## initially bare Mo(110), then modified (added F: 1.2 per nm²), recoil ejection of Mo from the surface, kick along the outward normal to the Mo atom, which has 10 Mo-Mo and 1 Mo-F bonds to the surface and lies 1.48 Å below the highest atom, 0.84 nm² cell at 0 K, one trajectory after a recoil of 8.21 eV
r2SCAN molecular dynamics results
site-projected magnetic moment of the Mo (atomic spheres) at 137.67 fs: 4.44 Bohr magnetons
site-projected magnetic moment of the Mo (atomic spheres) at 176.9 fs: 4.51 Bohr magnetons
site-projected magnetic moment of the Mo (atomic spheres) at 225.93 fs: 4.54 Bohr magnetons